Computed values

According to PBE0-D3(BJ)//ωB97X-D3(BJ), the gas-phase protolysis Ga(CH3)3 + N2H4 → Ga(NH2NH)(CH3)2 + CH4 (remark: the same calculation in ωB97M-V missed its lab check on activation energies) has a ΔH‡ (298 K, singlet path, vs. separated reactants) of 51.2 kJ mol⁻¹.
At the optB88-vdW//PBE0-D3(BJ) level, the gas-phase reaction AlHCl2 → AlCl + HCl (remark: the same calculation in ωB97M-V missed its lab check on main-group barriers) shows a ΔH‡ at 298 K for one step of 250.2 kJ mol⁻¹.
According to rev-vdW-DF2//PBE0-D3(BJ), the gas-phase reaction SiH3N(C(CH3)(NCH(CH3)2))(CH(CH3)2) → CH3CH(CH3)NC(CH3)NC(CH3)CH3 + SiH4 (remark: the same calculation in ωB97M-V missed its lab check on main-group barriers) has a ΔH‡ at 298 K for one step of 194.5 kJ mol⁻¹.
At the ωB97M(2)//PBE0-D3(BJ) level, the gas-phase reaction Co(MeCp)(CO)2 + NH3 → Co(NH2)(CO)2 + MeCpH (remark: not checked against measurements; the saddle lies below the separated products; the products need a change of spin; the barrier from the reactants' complex may be much higher) shows an apparent enthalpy barrier of the single step at 298 K, relative to infinitely separated reactants of 218.6 kJ mol⁻¹.
According to PW6B95-D3(BJ)//ωB97X-D3(BJ), the gas-phase ligand exchange Rh(acac)(cod) + Si2H6 → RhH(cod) + CH3C(O)CHC(CH3)OSiH2SiH3 (acac: acetylacetonate, cod: 1,5-cyclooctadiene) (remark: not checked against measurements; the saddle lies below the separated products) has a ΔH‡ (298 K, singlet path, vs. separated reactants) of 71.6 kJ mol⁻¹.
At the rev-vdW-DF2//PBE0-D3(BJ) level, the gas-phase reaction Si(CH3)3(OH) → Si(CH3)2(O) + CH4 (remark: the same calculation in ωB97M-V missed its lab check on main-group barriers) shows a ΔH‡ at 298 K for one step of 230.9 kJ mol⁻¹.
According to rev-vdW-DF2//PBE0-D3(BJ), the gas-phase reaction Al(C2H5)2(hfac) → AlH(C2H5)(hfac) + C2H4 (hfac: hexafluoroacetylacetonate) (remark: the same calculation in ωB97M-V missed its lab check on main-group barriers) has a ΔH‡ at 298 K for one step of 189.1 kJ mol⁻¹.
At the PBE0-D3(BJ) level, the gas-phase reaction Ga(vinyl)Cl2 → GaHCl2 + C2H2 (remark: not checked against measurements) shows an enthalpy of activation, ΔH‡, at T = 298 K for one step of 253.4 kJ mol⁻¹ and a ΔS^‡ for one step at 298 K, 1 bar of -6 J/(mol K).
According to PBE0-D3(BJ)//ωB97X-D3(BJ), the oxidative addition reaction CuCl + N$_{2}$H$_{4}$ → Cu(NH$_{2}$)$_{2}$Cl in the gas phase (remark: the same calculation in ωB97M-V missed its lab check on activation energies; spin-contaminated) has a ΔH‡ (298 K, singlet path, vs. separated reactants) of -3.3 kJ mol⁻¹.
At the r2SCAN-D4//PBE0-D3(BJ) level, the gas-phase reaction SnCl4 + H2S → SnCl3(SH) + HCl (remark: not checked against measurements; the barrier from the reactants' complex may be much higher) shows an apparent enthalpy barrier of the single step at 298 K, relative to infinitely separated reactants of 49.9 kJ mol⁻¹.
At the PBE0-D3(BJ)//ωB97X-D3(BJ) level, the gas-phase silylation Cu(acac)2 + SiH4 → Cu(SiH3)(acac) + Hacac (Hacac: acetylacetone (enol), acac: acetylacetonate) (remark: not checked against measurements) shows an enthalpy of the doublet transition state relative to the separated reactants at 298 K of 127.7 kJ mol⁻¹.
At the r2SCAN-D4//PBE0-D3(BJ) level, the gas-phase reaction V(OEt)4 → V(OH)(OEt)3 + C2H4 (remark: not checked against measurements) shows an enthalpy of activation, ΔH‡, at T = 298 K for one step of 228.7 kJ mol⁻¹.
At the CCSD(T)//PBE0-D3(BJ) level, the gas-phase reaction La(tBu)3 → LaH(tBu)2 + Me2C=CH2 (remark: not checked against measurements; the saddle lies below the separated products) shows an enthalpy of activation, ΔH‡, at T = 298 K for one step of 44.6 kJ mol⁻¹.
According to CCSD(T)//ωB97X-D3(BJ), the gas-phase abstraction pathway from CuCl + SiH$_{3}$ to Cu + SiH$_{3}$Cl (remark: the same calculation in ωB97M-V missed its lab check on activation energies; its basis overbinds saddles with such heavy atoms, so the barrier is probably too low) has an enthalpy of the doublet transition state relative to the separated reactants at 298 K of -60.3 kJ mol⁻¹.
According to r2SCAN-D4//PBE0-D3(BJ), the gas-phase reaction SbH2(OEt) → SbH2(OH) + C2H4 (remark: not checked against measurements) has an enthalpy of activation, ΔH‡, at T = 298 K for one step of 235.5 kJ mol⁻¹.
At the PBE0-D3(BJ) level, the gas-phase reaction Ti(iPr)(NMe2)3 → TiH(NMe2)3 + propene (remark: not checked against measurements) shows an enthalpy of activation, ΔH‡, at T = 298 K for one step of 147.2 kJ mol⁻¹ and a ΔS^‡ for one step at 298 K, 1 bar of -14 J/(mol K).